| formula | space group | case | functional | remark | formation energy from the elements [eV per atom] |
|---|---|---|---|---|---|
| Al2 In1 O6 Sc1 | R3, rhombohedral | - | DFT-PBE | doubtful: it includes the strain energy of another functional's geometry | -2.69 |
| NaLaCd4P4 | P2/m | - | DFT (LDA) | doubtful: it includes the strain energy of another functional's geometry | -0.47 |
| Hf1 In2 N3 | Immm, orthorhombic | - | PET-OMat-S (machine-learned potential) | - | -0.29 |
| Br6 Cd1 Ni2 | C2/m, monoclinic | two-dimensional (2D) nanosheet, 1 layer | rev-vdW-DF2 | - | -0.69 |